## GaInAsSb in R3m, #160
PBE results
formation enthalpy: -0.13 eV atom⁻¹

## SrCaGaTaO6 in I-4, #82
SevenNet-0 (machine-learned potential) results
formation enthalpy: -2.78 eV atom⁻¹